N vacancy decorated with 2 H atoms in the interfacial region of Si3N4 on the polar faces of Al0.25Ga0.75N, 1.4 Å inside Al0.25Ga0.75N from interface 1, where its (0001) metal face meets Si3N4 by TASK (remark: one site in one model; a metastable level in HSE06; the passivant doesn't stay bonded at the defect; its depth differs with its charge; the same calculation in HSE06 missed its lab check) => transition level above valence band of Al0.25Ga0.75N (+3/+2) 1.93 eV, transition level above valence band of Al0.25Ga0.75N (+2/+1) 1.32 eV